Calculated properties

CsSc4Se4S2 in P2/m, monoclinic by DFT-r2SCAN → bulk modulus B0 38 GPa
2H-MoS2 in P6_3/mmc, hexagonal by r2SCAN+D4 → interlayer sliding barrier 2.20 meV/Å^2, interlayer sliding barrier (at the harder gap if there are two) 2.20 meV/Å^2
LaAcN2 in Pmn2_1, orthorhombic by DFT-HSE06 → calculated Eg 1.52 eV
Hf2Pb2B in R-3m, rhombohedral by DFT-r2SCAN → net spin moment 0.00 μB per atom